DFT results

NaAgTa2O6 in R3, No. 146 by MACE-MPA-0 (machine-learned potential) -> cell volume per atom 12.4 Å³ per atom
HgMnTe2 in P-4m2, No. 115 by PET-OMat-S (machine-learned potential) (remark: not the ground state) -> cell volume per atom 34.1 Å³ per atom